DFT results

With r²SCAN+rVV10, we obtain for orthorhombic RbFeS₂ (#71) a separation of the two highest valence bands in the VBM spin channel of 0.20 eV.

With r2SCAN, we obtain for rhombohedral ordered Ba₀.₅Ca₀.₅RuO₄ (#148) a separation of the two highest valence bands in the VBM spin channel of 0.00 eV.

With r2SCAN, we obtain for orthorhombic CsGdCdO₃ (#63) a separation of the two highest valence bands in the VBM spin channel of 0.00 eV.

With r2SCAN, we obtain for trigonal Ag₂ZrF₈ (#164) a separation of the two highest valence bands in the VBM spin channel of 0.00 eV.

Calculations on triclinic MnAlO₃ (#2) with r²SCAN+U yield a separation of the two highest valence bands in the VBM spin channel of 0.90 eV.

With r2SCAN, we obtain for monoclinic YbWN₃ (#15) a separation of the two highest valence bands in the VBM spin channel of 0.03 eV.

Calculations on tetragonal Bi₂NiO₆ (#136) with r²SCAN+U yield a separation of the two highest valence bands in the VBM spin channel of 0.00 eV.

Calculations on triclinic PdAlF₆ (#2) with r2SCAN yield a separation of the two highest valence bands in the VBM spin channel of 0.71 eV.

Calculations on orthorhombic SrCaMnS₃ (#62) with r2SCAN yield a separation of the two highest valence bands in the VBM spin channel of 0.00 eV.

Calculations on monoclinic AgFe(SO₄)₂ (#12) with r²SCAN+U yield a separation of the two highest valence bands in the VBM spin channel of 0.00 eV.

With r²SCAN+U, we obtain for tetragonal Mg₆CoVO₈ (#123) a separation of the two highest valence bands in the VBM spin channel of 0.07 eV.

With r²SCAN+rVV10, we obtain for monoclinic C₆H₁₂Br₂N₄NiO₂ (#14) a separation of the two highest valence bands in the VBM spin channel of 0.27 eV.